Task: estimate the r2SCAN+rVV10 result for CHF3 on hydroxylated β-Ga2O3(010) with 5.8 nm⁻² terminal and 5.8 nm⁻² bridging OH (coverage 0.73 × 10¹⁴ cm⁻², molecular state).
Answer: closest nonbonded contact between adsorbate F and surface Ga 2.55 angstrom, largest Δd(C-F) on adsorption 0.034 angstrom and largest Δd(C-H) on adsorption -0.001 angstrom